Computed values

Crystal & Case & Functional & Remark & Result \\
\hline
interstitial H in amorphous InGaZnO4 of low density (5.53 g/cm³) & mean over samples, Fermi level at the conduction band minimum, against ½H2 & r²SCAN & a learned potential made the glass; the activation energy is too high, to judge by measurements & sum of the lowest formation energy and the long-range migration barrier, charge +1 0.14 eV \\
amorphous InZnO_x (In/Zn = 5/1) & O atom (bonded to 4 In at 2.08 to 2.29 Å), melt-quench model no. 7, without defects & r²SCAN & such values missed their lab check; a learned potential made the glass & ¹⁷O NMR quadrupolar coupling parameter C_Q 1.97 MHz; EFG asymmetry parameter η 0.53 \\